First-principles data

[r²SCAN] K3LiMo2O8 (space group P-3m1): electron effective mass in the ab plane = 6.0 m₀, conduction-band effective mass along c = 14 m₀
[r2SCAN+rVV10] 3R-tungsten diselenide (space group R3m): electron effective mass in the ab plane = 0.60 m₀, conduction-band effective mass along c = 0.48 m₀